{"compound": "SnSiS₃", "space_group": "P2₁/c", "system": "(010) slab, top layer S, then Sn, from the bulk band edges", "method": "r2SCAN+rVV10", "ionization energy [eV]": 5.87}
{"compound": "Al₄Ru₃Ni", "space_group": "Pmmm", "system": "(011) slab, top layer a half layer of NiAl, then RuAl", "method": "r2SCAN meta-GGA", "work function [eV]": 4.12}
{"compound": "ecandrewsite (zinc metatitanate)", "system": "oxygen self-interstitial, at the chemical potential limit most favorable to the defect", "method": "r2SCAN with HSE06 band edges", "formation energy ΔE_f with the Fermi level at the center of the bandgap [eV]": 3.04}
{"compound": "Sn₂Sb₂Te₅", "space_group": "P-3m1", "method": "r2SCAN+rVV10", "vertical distance between the top and bottom atoms of a layer [Å]": 14.74, "single-layer strain on separation from the parent crystal [%]": -0.4, "bulk interlayer spacing [Å]": 17.59, "nearest atom-pair distance across the interlayer gap [Å]": 3.84}
{"compound": "AgK₂SbS₄", "space_group": "Pnn2", "system": "potassium vacancy defect, 2b (0, 0.5, 0.34)", "method": "r2SCAN+rVV10 with HSE06 band edges", "remark": "further charges may be stable", "(0/1-) charge transition level above the VBM [eV]": 0.25, "(0/1-) charge transition level below the CBM [eV]": 1.96}
{"compound": "silicon", "system": "Mgᵢ diffusion, diamond-cubic, doubly positive", "method": "CCSD(T) embedded in RPA+", "migration energy barrier for 3D percolation [eV]": 1.10}
{"compound": "α-Al2O3", "space_group": "R-3c", "system": "Ca on Al's site next to a vacancy of O", "method": "HSE06 hybrid DFT", "(2+/1+) charge transition level above the VBM [eV]": 0.39, "(2+/1+) charge transition level below the CBM [eV]": 7.72, "(1+/0) charge transition level above the VBM [eV]": 4.02, "(1+/0) charge transition level below the CBM [eV]": 4.09, "(0/1-) charge transition level above the VBM [eV]": 4.95, "(0/1-) charge transition level below the CBM [eV]": 3.16}
{"compound": "monoclinic indium monoselenide", "space_group": "C2/m", "system": "phosphorus-on-selenium substitution, at the chemical potential limit most favorable to the defect", "method": "r2SCAN+rVV10 with HSE06 band edges", "formation energy ΔE_f with the Fermi level at the center of the bandgap [eV]": 0.92}
{"compound": "BaCu6As2", "space_group": "P4/mmm", "system": "(001) surface, ending in half a plane of Ba over As", "method": "r2SCAN meta-GGA", "azimuthally averaged tensile surface stress [N/m]": 0.3}
{"compound": "germanium diselenide", "space_group": "Fdd2", "system": "gallium-on-germanium substitution, crystallographic site 8a located at 0, 0, 0", "method": "HSE06 hybrid DFT", "remark": "further charges may be stable", "(0/1-) charge transition level above the VBM [eV]": 0.56, "(0/1-) charge transition level below the CBM [eV]": 1.93}
{"compound": "tantala", "space_group": "Pbam", "system": "(021) slab, top layer O, then TaO", "method": "r2SCAN meta-GGA", "O surface-atom displacement along the outward normal, referenced to the slab center [Å]": 0.45}
{"compound": "AuSn", "space_group": "Pnma", "system": "(100) surface, ending in Sn over Au", "method": "r2SCAN meta-GGA", "work function [eV]": 4.34}
{"compound": "Ti₂In₂O₇", "space_group": "C2/m", "system": "indium vacancy defect", "method": "r2SCAN with HSE06 band edges", "(3+/2+) charge transition level above the VBM [eV]": 0.09, "(3+/2+) charge transition level below the CBM [eV]": 4.77, "(2+/1+) charge transition level above the VBM [eV]": 1.20, "(2+/1+) charge transition level below the CBM [eV]": 3.66, "(1+/0) charge transition level above the VBM [eV]": 1.66, "(1+/0) charge transition level below the CBM [eV]": 3.20}
{"compound": "zinc-blende GaSb", "space_group": "F-43m", "system": "Zn on Ga's site next to interstitial H", "method": "HSE06 hybrid DFT", "remark": "shallow levels aren't counted", "stable charge state for all Fermi levels in the gap [e]": 0}
{"compound": "BaSi₂O₂N₂", "space_group": "Pbcn", "system": "phosphorus-on-silicon substitution, at the chemical potential limit most favorable to the defect", "method": "r2SCAN with HSE06 band edges", "formation energy ΔE_f with the Fermi level at the center of the bandgap [eV]": -0.23}
{"compound": "YNMO", "space_group": "P2₁/c", "system": "(010) slab, top layer O, then O and Y, from the bulk band edges", "method": "HSE06 hybrid DFT", "EA [eV]": 3.83}